First-principles data

According to PBEsol, the (0001) face of intermetallic Co4Ni3 (P63/m, #176) (9.9 Å film) has a WF of 5.17 eV.
At the PBEsol level, the (010) face of intermetallic Ba2PtAuAl4 (Amm2, #38) (10.7 Å film) shows a WF of 3.77 eV.
According to HSE06, the (100) face of hafnium tantalum silicide Hf2Ta3Si4 (P21/c, #14) (12.8 Å film) has a WF of 4.72 eV.
According to HSE06, the (10-11) face of intermetallic Ga2Al3 (R-3m, #166) (7.5 Å film) has a WF of 4.24 eV.
At the vdW-DF-C09 level, the (110) face of intermetallic WCr4 (I4/m, #87) (9.2 Å film) shows a WF of 3.63 eV.
At the HSE06 level, the (110) face of intermetallic RuRh4Al5 (P4/mmm, #123) (8.4 Å film) shows a WF of 4.72 eV.
At the r2SCAN level, the (010) face of MnP-type nickel germanide (3.4 Å film) shows a WF of 4.96 eV.
At the LDA level, the (11-20) surface of IrRhZn4Si2 (P-6m2) (6.0 Å film) (remark: doubtful: the cell's symmetry or starting geometry may have kept it from a lower structure) shows a WF of 4.76 eV.
At the PBEsol+D3(BJ) level, the (110) face of In2PAs (P4/mmm, #123) (8.3 Å film) shows a WF of 4.79 eV.
According to WC, the (001) face of rutile-type palladium(II) fluoride (P42/mnm, #136) (5.2 Å film) has a WF of 5.63 eV.
According to rev-vdW-DF2, the (001) surface of Ti3Nb2 (I4/mmm) (7.3 Å film) has a WF of 3.54 eV.
At the BEEF-vdW level, the (11-20) surface of UAuSn (P63/mmc) (10.0 Å film) shows a WF of 4.12 eV.